First-principles data

- Hf5MnSb2(101) in I4/mcm, no. 140, 7.3 Å film: r2SCAN (remark: doubtful: it includes the strain energy of another functional's geometry) surface energy 1.77 J/m²
- Mg2Sc2Ag3(0001) in R-3m, no. 166, 14.2 Å film: BLYP (remark: doubtful: it includes the strain energy of another functional's geometry) surface energy 0.52 J/m²